DFT results

r2SCAN meta-GGA gives a statistically disordered mixed crystal of CuSc$_{0.1}$Ga$_{0.9}$O$_{2}$ (space group R-3m) an alloy formation energy relative to the end members of 10.1 meV per atom, a mixing enthalpy interaction parameter of 0.448 eV per shared site, a ρ$_{calc}$ of 6.11 g/cm³ and a (V − V$_{Vegard}$)/V$_{Vegard}$ of 0.0 %. r2SCAN meta-GGA predicts that a statistically disordered mixed crystal of (Zn$_{0.375}$Mg$_{0.625}$)$_{2}$PN$_{3}$ (space group Cmc2$_{1}$) has an alloy formation energy relative to the end members of 0.5 meV per atom, a mixing enthalpy interaction parameter of 0.006 eV per shared site, a ρ$_{calc}$ of 3.96 g/cm³ and a (V − V$_{Vegard}$)/V$_{Vegard}$ of 0.0 %. r2SCAN meta-GGA predicts that a random alloy of InTa0.1Nb0.9O4 (space group P2/c) has an alloy formation energy relative to the end members of 0.0 meV per atom, a mixing enthalpy interaction parameter of -0.003 eV per shared site, a ρ$_{calc}$ of 6.42 g/cm³ and a (V − V$_{Vegard}$)/V$_{Vegard}$ of 0.0 %. r2SCAN meta-GGA gives a statistically disordered mixed crystal of La$_{0.5}$Mg$_{0.5}$CoGe (space group P4/nmm) an alloy formation energy relative to the end members of 38.9 meV per atom, a mixing enthalpy interaction parameter of 0.467 eV per shared site, a spin magnetisation per atom of 0.00 μB per atom, a ρ$_{calc}$ of 6.41 g/cm³ and a (V − V$_{Vegard}$)/V$_{Vegard}$ of 2.3 %. r2SCAN meta-GGA gives a statistically disordered mixed crystal of CaSn$_{0.25}$Ru$_{0.75}$O$_{3}$ (space group Pnma) an alloy formation energy relative to the end members of 15.7 meV per atom, a mixing enthalpy interaction parameter of 0.419 eV per shared site, a spin magnetisation per atom of 0.30 μB per atom, a ρ$_{calc}$ of 5.54 g/cm³ and a (V − V$_{Vegard}$)/V$_{Vegard}$ of 0.1 %. r2SCAN meta-GGA gives a statistically disordered mixed crystal of Cd$_{0.25}$Zn$_{0.75}$GeP$_{2}$ (space group I-42d) an alloy formation energy relative to the end members of 9.1 meV per atom, a mixing enthalpy interaction parameter of 0.194 eV per shared site, a ρ$_{calc}$ of 4.28 g/cm³ and a (V − V$_{Vegard}$)/V$_{Vegard}$ of 0.1 %. r2SCAN meta-GGA predicts that a statistically disordered mixed crystal of Mg$_{0.625}$Cu$_{0.375}$WO$_{4}$ (space group P2/c) has an alloy formation energy relative to the end members of 8.0 meV per atom, a mixing enthalpy interaction parameter of 0.204 eV per shared site, a ρ$_{calc}$ of 7.27 g/cm³ and a (V − V$_{Vegard}$)/V$_{Vegard}$ of -0.8 %. r2SCAN meta-GGA predicts that a statistically disordered mixed crystal of Ir$_{0.254}$Pt$_{0.746}$ (space group Fm-3m) has an alloy formation energy relative to the end members of 50.7 meV per atom, a mixing enthalpy interaction parameter of 0.268 eV per shared site, a ρ$_{calc}$ of 21.5 g/cm³ and a (V − V$_{Vegard}$)/V$_{Vegard}$ of 0.0 %.